PET-OMat-S (machine-learned potential) run on MgZnSi2O6 (Cm, No. 8) finished: volume = 10.7 Å³ per atom
DFT-r2SCAN run on K3NaCuCl6 (R-3m) finished: volume = 28.1 Å³ per atom
DFT-PBE run on Mg4Nd6Co12Pd (Im-3m) finished: volume = 17.8 Å³ per atom
LAK run on gallium aluminum nitride (GaAlN2) (P3m1, No. 156), -1.5% [1-100] uniaxial strain finished: energy relative to the unstrained cell = 2.850 meV/atom, uniaxial stress, positive in tension = -5.030 GPa
SevenNet-0 (machine-learned potential) run on Lu3ScS4 (Pm-3m) finished: lowest optical phonon at the zone centre (negative if imaginary) = 70.38 cm⁻¹
PET-MAD-S 1.6 (machine-learned potential) run on scandium indium aluminum nitride (Sc2In3AlN6) (Fmmm, No. 69), Fmmm configuration, 50% heteroatomic pairs finished: volume = 11.5 Å³ per atom
DFT-r2SCAN run on magnesium nickel vanadium oxide (MgNi2V2O8) (P21/c, No. 14) finished: magnetic moment = 0.31 μB per atom
SevenNet-0 (machine-learned potential) run on LiNi3Cu3Sn (Amm2) finished: formation energy = -0.06 eV per atom
SevenNet-0 (machine-learned potential) run on gold gallium oxide (AuGaO2) (R3m, No. 160) (remark: doubtful: it includes the strain energy of another functional's geometry) finished: formation energy = -0.74 eV per atom
r2SCAN+rVV10 run on titanium tantalum molybdenum selenide (Ti2TaMoSe8) (Pmm2, No. 25), +2.4% isotropic strain within the (010) plane finished: density of states within about 0.4 eV of the Fermi level = 0.500 states/eV per atom
DFT (LDA) run on vanadium rhenium sulfide (VReS4) (P-6m2, No. 187), +3% isotropic strain within the (0001) plane finished: density of states within about 0.2 eV of the Fermi level = 0.860 states/eV per atom
DFT (LDA) run on iron bismuth selenide (FeBi2Se4), ultrathin sheet, +3% equibiaxial in-plane strain finished: magnetic moment = 0.56 μB per atom
PET-OMAD-S (machine-learned potential) run on AuSbTeSe (R3m) finished: shear modulus (Hill average) = 22.45 GPa, Young's modulus (Hill average) = 61.38 GPa, elastic constant C11 = 112.0 GPa, elastic constant C12 = 61.92 GPa, elastic constant C13 = 65.70 GPa, elastic constant C33 = 86.76 GPa
DFT-PBEsol run on Cu-Al compound CuAl4 (I4/mmm, No. 139) finished: resistivity times mean free path, ρλ (along c) = 8.196 10⁻¹⁶ Ω m²
rev-vdW-DF2 run on FeOCl (P2/c), -0.5% uniaxial strain along [100] finished: magnetic moment = 0.00 μB per atom
DFT-r2SCAN run on PbNbO3 (Pm-3m), on the lattice of PbTiO3 finished: mean distance to the nearest neighbour = 2.133 Å, mean distance from the Nb site to its 6 nearest neighbours = 1.970 Å